Crystal	Symmetry	Case	Theory	Remark	Result
α-Al₂O₃	-	C_Al–C_Al center, charge -2, Ci symmetry, local vibrational mode: the highest of 5, shared by the defect's C and C	DFT (r2SCAN)	its lab check passed, but had no case like this	harmonic wavenumber 1930 1/cm; ω_harm (both defect ¹²C → ¹³C) 1858 1/cm
Al₂Cu	I4/mcm	free-standing 1.72 nm diameter [001] nanowire, longitudinal transport at 300 K, one 78-atom Al₅₂Cu₂₆ unit per period	PBEsol on rescaled r2SCAN geometries	not checked against measurements	conductivity relative to bulk at the same constant relaxation time 0.160
dimerized Ge(100) (2×1) with a monolayer of H, one on each dimer atom	-	F atom (bonded to Ge of the surface; F-surface Ge 1.79 Å) of reacted XeF2 (split into Xe (with no bond to the surface) and 2 × F (on Ge)), θ = 0.78 nm⁻²	HSE06 ΔSCF on r2SCAN+rVV10 geometries	its lab check passed, but had no case like this; other products may be lower	BE(F 1s) relative to E_vac of the surface prior to adsorption (single-line experimental calibration) 689.10 eV
amorphous multicomponent oxide with In, Ga and Zn cations in a mole ratio of 3:2:1	-	In atom (bonded to 4 O; to 5 O without the defect; 2.21 Å from the defect) at an O vacancy (charge +2; the missing O was bonded to 1 In, 1 Ga and 1 Zn; nearest metals Ga at 2.1 Å, Zn at 2.1 Å, In at 2.2 Å, Ga at 3.1 Å and Ga at 3.3 Å)	HSE06 on r2SCAN geometries	such values missed their lab check, which had only other elements; a learned potential made the glass; the sign means little, as η is near 1	¹¹⁵In nuclear quadrupole coupling constant (C_Q) 193 MHz
SiTi	Pnma	free-standing 1.75 nm thick (001) film, 28 atomic layers, both surfaces Si/Ti-terminated and cleaved 1.13 Å above the next Si/Ti layer	PBEsol on rescaled r2SCAN geometries	-	g(EF), electronic density of states per atom at the Fermi level 0.594 states/(eV atom)
gas-phase protolysis TiCpCl3 + CH3OH → Ti(CH3O)Cl3 + CpH	-	-	transition-state theory with Eckart tunneling on PBE0-D3(BJ)//ωB97X-D3(BJ)	the same calculation in ωB97M-V missed its lab check on rates; part of the path wasn't followed, so the barrier may be higher	log10 k_HPL at 100 °C (k in cm³/molecule/s) -28.0; log10 k_HPL at 200 °C (k in cm³/molecule/s) -25.4; log10 k_HPL at 300 °C (k in cm³/molecule/s) -23.6; log10 k_HPL at 400 °C (k in cm³/molecule/s) -22.3
amorphous multicomponent oxide with In, Ga and Zn cations in a mole ratio of 3:1:1	-	O atom (bonded to 1 In, 1 Ga and 1 Zn; 2.43 Å from the defect) at interstitial H (charge -1; as H on metal; nearest metals In at 1.8 Å, In at 2.0 Å, Ga at 3.2 Å, Zn at 3.3 Å and Ga at 3.5 Å)	LAK on r2SCAN geometries	such values missed their lab check; a learned potential made the glass; usually not the lowest form at this charge	electric quadrupole coupling constant C_Q of the O-17 nucleus 4.11 MHz
free sheet of graphene	-	one impact of a neutral 15 eV Ar atom, incident along the normal, on a line that passes 1.10 Å from C at the top and 1.11 Å from C at the top, slab at 0 K, at the moment of the greatest force on the projectile	DFT (r2SCAN)	not checked against measurements; one trajectory, not a mean	system potential energy measured from that of the unperturbed target and the free projectile 9.28 eV
(B, F) co-doped anatase TiO₂ (1 B_Ti + 1 F_O in 16 f.u.)	-	energetically preferred among sampled configurations, mechanically free, P1 structure, axes a ≤ b of the anatase parent cell	DFT-LDA	the same calculation in PBEsol on the r2SCAN+rVV10 structure missed its lab check	optical dielectric constant along the a axis 6.46; electronic dielectric constant ε∞ along b 6.26; c-axis electronic dielectric constant 6.01
baddeleyite-type HfO₂	-	Ag_Hf, charge 0, spin 1/2, about C1 symmetry, nucleus: Hf with 7 O at 2.04 to 2.25 Å, 3.48 Å from the atom with the most spin	DD-PBE0 on HSE06 geometries	the isotropic part lacks core polarization	A_iso(¹⁷⁷Hf) -5.54 MHz; ¹⁷⁷Hf anisotropic hyperfine parameter b (A∥ = a + 2b) 0.36 MHz
elementary step Mo(NH₂)(PF₃)* → Mo(NH₂)* + PF₃* on the Mo/N termination of β-Mo₂N(001)	-	-	rev-vdW-DF2	further bonds break past the saddle	Mo-P separation at the saddle point for the dissociating bond 3.49 Å; imaginary frequency of the transition state (magnitude, rigid slab) 33 1/cm; net adsorbate charge at the transition state from Bader analysis -0.95 e; ZPE correction to the forward barrier -0.02 eV
neodymium-doped ZrO₂ in the polar Pca2_1 phase, Nd on 6.25% of cation sites with compensating V_O on 1.56% of O sites	-	(111) film, equibiaxial strain +2%, one SQS realization, cell contents Zr₃₀Nd₂O₆₃	DFT (PBEsol)	not checked against measurements	mean static dielectric constant at fixed strain 31.6; static dielectric constant normal to the film at fixed strain 30.5; mean electronic dielectric constant 5.44; clamped static relative permittivity along a (long axis) 24.4; static dielectric constant along b at fixed strain 32.9; εcc(0) at fixed strain, c being the polar axis 37.5
H₃PO₄-assisted Si-O hydrolysis step in aqueous etching of SiO₂ (modeled by the Si(OSiH₃)₂Cl-OSiH₃ cluster)	-	3 additional explicit H₂O, etchant at 1 mol L⁻¹, associative reaction path	LC-ωPBE-D3(BJ)/SMD//B3LYP-D4	this method missed its lab check; a structure keeps a stray imaginary mode	Gibbs free energy change from the isolated reactants to the second transition state (involving 2 H transfers) at 25 °C 65.3 kJ mol⁻¹
a-In-Zn-O (cation ratio In:Zn = 1:5)	-	O atom (bonded to 4 Zn; 3.32 Å from the defect) at an O vacancy (charge 0; the missing O was bonded to 2 In and 2 Zn; nearest metals In at 1.7 Å, Zn at 1.9 Å, Zn at 2.1 Å, In at 2.9 Å and Zn at 3.2 Å)	LAK on r2SCAN geometries	such values missed their lab check; a learned potential made the glass; it may ionize in a larger cell	electric quadrupole coupling constant C_Q of the O-17 nucleus -1.41 MHz
F-covered AlN(0001), 3 F per 4 top-layer Al	-	etch step *AlF + HF(g) → *AlF-F + H (on 1 N) (HF splitting its H-F bond), at a site with one Al that starts bonded to F at 1.67, N at 1.91, N at 1.93 and N at 1.93 Å, 1.00 nm² cell	r2SCAN+rVV10	not checked against measurements; other bonds change too; the polar slab has an unscreened field	energy of the same dissociation relative to the separated reactants, product in its lowest-energy structure found even if bonded otherwise than in the equation -1.56 eV
a-In-Zn-O (cation ratio In:Zn = 1:2)	-	O atom (neighbours Zn at 1.93 Å (which has 4 O), Zn at 2.01 Å (5 O), Zn at 2.10 Å (4 O), In at 2.14 Å (5 O); 2.03 Å from the defect) at an O vacancy (charge +2; the missing O was bonded to 2 In and 2 Zn; nearest metals In at 2.4 Å, In at 2.4 Å, Zn at 2.5 Å, Zn at 2.5 Å and Zn at 2.8 Å), 1 eV smearing, energy calibration from the experimental ZnO peak position	r2SCAN with half a core hole	not checked against measurements; a learned potential made the glass; includes a lasting rearrangement of the glass	O K-edge absorption cross section at the 1st of 2 peaks 1.05 Mb; maximum cross-section σ_max of O K-edge absorption peak 2 of 2 1.17 Mb